{"compound": "rock-salt LaSe", "system": "(110)-oriented surface, 12.8 Å thick", "method": "rev-vdW-DF2", "density of states within about 0.2 eV of the Fermi energy [states/eV per atom]": 0.684}
{"compound": "Hf1 N3 Zr2", "space_group": "Immm", "system": "(001)-oriented surface, 4.8 Å thick", "method": "DFT-PBEsol", "density of states within about 0.2 eV of the Fermi energy [states/eV per atom]": 0.617}
{"compound": "K", "system": "(001) film, about 8 Å thick, with Cs for the outermost K", "method": "PW91", "remark": "doubtful", "density of states within about 0.2 eV of the Fermi energy [states/eV per atom]": 1.119}
{"compound": "B2 YRh", "method": "DFT-PBEsol", "density of states within about 0.2 eV of the Fermi energy [states/eV per atom]": 0.527}
{"compound": "Ir1 Pt1 Si2", "space_group": "Pmc2_1", "system": "(010)-oriented surface, 6.0 Å thick", "method": "optB88-vdW", "density of states within about 0.2 eV of the Fermi energy [states/eV per atom]": 0.416}
{"compound": "B2 FeRh", "space_group": "Pm-3m", "system": "(110)-oriented surface, 4.2 Å thick", "method": "DFT (LDA)", "density of states within about 0.2 eV of the Fermi energy [states/eV per atom]": 1.110, "spin polarization ratio near the Fermi energy [%]": -36.30, "max. atomic spin moment m_s [Bohr magnetons]": 3.102}
{"compound": "Se4 Sn1 Zr1", "space_group": "P2/m", "method": "PBE+D3(BJ)", "density of states within about 0.2 eV of the Fermi energy [states/eV per atom]": 0.236}
{"compound": "N3 Ta1 W2", "space_group": "P-6m2", "system": "(11-20)-oriented surface, 7.3 Å thick", "method": "rev-vdW-DF2", "density of states within about 0.2 eV of the Fermi energy [states/eV per atom]": 0.442}
{"compound": "2H-TaS2", "space_group": "P63/mmc", "system": "sheet, 2 layers", "method": "r2SCAN+D3(BJ)-ATM", "density of states within about 0.2 eV of the Fermi energy [states/eV per atom]": 0.727}
{"compound": "Al2 Ni1 Pt1", "space_group": "I4/mmm", "system": "(100)-oriented surface, 6.2 Å thick", "method": "DFT (LDA)", "density of states within about 0.2 eV of the Fermi energy [states/eV per atom]": 0.414}
{"compound": "Al4 Ni3 Pt1", "space_group": "Cmmm", "system": "(100)-oriented surface, 14.6 Å thick", "method": "DFT-r2SCAN", "density of states within about 0.2 eV of the Fermi energy [states/eV per atom]": 0.432}
{"compound": "Ge1 Sb1 Sc1 Se4", "space_group": "R3m", "method": "vdW-DF-cx", "density of states within about 0.2 eV of the Fermi energy [states/eV per atom]": 0.317}
{"compound": "Al2 Mg1", "space_group": "Cmmm", "system": "(010)-oriented surface, 18.9 Å thick", "method": "DFT-PBE", "density of states within about 0.2 eV of the Fermi energy [states/eV per atom]": 0.409}
{"compound": "B20 MnSi", "space_group": "P2_13", "system": "(001)-oriented surface, 6.7 Å thick", "method": "DFT-PBEsol", "density of states within about 0.2 eV of the Fermi energy [states/eV per atom]": 0.599, "spin polarization ratio near the Fermi energy [%]": -36.36, "max. atomic spin moment m_s [Bohr magnetons]": 2.572}
{"compound": "Ge1 Pt2 Si1", "space_group": "Pmn2_1", "system": "(100)-oriented surface, 3.7 Å thick", "method": "DFT-PBE", "density of states within about 0.2 eV of the Fermi energy [states/eV per atom]": 0.486}
{"compound": "Cu2 Si2 Th1", "space_group": "P4/nmm", "system": "(100)-oriented surface, 8.2 Å thick", "method": "r2SCAN+SOC", "density of states within about 0.2 eV of the Fermi energy [states/eV per atom]": 0.437}
{"compound": "Fe2Ni3", "space_group": "C2/m", "method": "DFT (LDA)", "density of states within about 0.2 eV of the Fermi energy [states/eV per atom]": 1.129, "max. atomic spin moment m_s [Bohr magnetons]": 2.339}
{"compound": "B19 TiPt", "system": "(100)-oriented surface, 4.6 Å thick", "method": "DFT-PBEsol", "density of states within about 0.2 eV of the Fermi energy [states/eV per atom]": 1.549}
{"compound": "Ge1 Se2", "space_group": "P-3m1", "system": "nanosheet, number of layers: 4", "method": "RPBE+D3", "density of states within about 0.2 eV of the Fermi energy [states/eV per atom]": 0.222}
{"compound": "D019 Ti3Sn", "space_group": "P6_3/mmc", "system": "(0001)-oriented surface, 7.0 Å thick", "method": "DFT (LDA)", "density of states within about 0.2 eV of the Fermi energy [states/eV per atom]": 1.960}
{"compound": "Mo3B2", "space_group": "P4/mbm", "method": "DFT-PBE", "density of states within about 0.2 eV of the Fermi energy [states/eV per atom]": 0.543}
{"compound": "Hf2 Ni3 Si4", "space_group": "Cmce", "system": "(110)-oriented surface, 9.6 Å thick", "method": "DFT-PBEsol", "density of states within about 0.2 eV of the Fermi energy [states/eV per atom]": 0.422}
{"compound": "TiV4Si3", "space_group": "I4/mcm", "system": "(101) surface, 8.5 Å film", "method": "DFT-r2SCAN", "density of states within about 0.2 eV of the Fermi energy [states/eV per atom]": 0.724}
{"compound": "C49 TiSi2", "space_group": "Cmcm", "system": "(001) surface, 8.9 Å film", "method": "DFT-r2SCAN", "remark": "doubtful", "density of states within about 0.2 eV of the Fermi energy [states/eV per atom]": 0.311}
{"compound": "rock-salt TiC", "space_group": "Fm-3m", "system": "(001) surface, 13.0 Å film", "method": "DFT (LDA)", "density of states within about 0.2 eV of the Fermi energy [states/eV per atom]": 0.133}
{"compound": "WGeSi", "space_group": "I4mm", "system": "(110) surface, 18.4 Å film", "method": "DFT-PBE", "density of states within about 0.2 eV of the Fermi energy [states/eV per atom]": 0.482}
{"compound": "L12 Pt3Fe", "method": "DFT-r2SCAN", "remark": "not the ground state", "density of states within about 0.2 eV of the Fermi energy [states/eV per atom]": 0.768, "Fermi-surface average of v_F [10⁵ m/s]": 4.073, "spin polarization ratio near the Fermi energy [%]": -21.79, "max. atomic spin moment m_s [Bohr magnetons]": 3.489, "experimental value": "ordered moment = 3.3 μB (Cu3Au type, for Fe, atomically ordered, neutron diffraction)"}
{"compound": "Ni1 Pt1 Si2", "system": "(010)-oriented film, thickness t ≈ 12 Å (ordered-cell indices), Pd substitution at the outermost Pt sites", "method": "DFT-PBEsol", "density of states within about 0.2 eV of the Fermi energy [states/eV per atom]": 0.463}
{"compound": "TaHfSe4", "space_group": "P2/m", "method": "DFT (LDA)", "density of states within about 0.2 eV of the Fermi energy [states/eV per atom]": 0.363}
{"compound": "niggliite (PtSn)", "system": "(11-20)-oriented surface, 8.2 Å thick", "method": "DFT (LDA)", "density of states within about 0.2 eV of the Fermi energy [states/eV per atom]": 0.605}
{"compound": "In2 Se1 Te1", "space_group": "P4/mmm", "method": "AM05", "density of states within about 0.2 eV of the Fermi energy [states/eV per atom]": 0.442, "Fermi-surface average of v_F [10⁵ m/s]": 8.371}
{"compound": "β-FeB", "space_group": "Pnma", "system": "(001)-oriented surface, 8.0 Å thick", "method": "DFT-PBE", "density of states within about 0.2 eV of the Fermi energy [states/eV per atom]": 0.642, "spin polarization ratio near the Fermi energy [%]": -32.39, "max. atomic spin moment m_s [Bohr magnetons]": 2.043}